Task: estimate the HSE06 hybrid DFT result for a cubic Ge(110)/tetragonal InGaP₂(100) [zincblende (110)] heterostructure (remark: not checked against measurements).
Answer: valence-band edge of Ge above that of InGaP₂ 0.92 eV and conduction-band edge of Ge above that of InGaP₂ -0.16 eV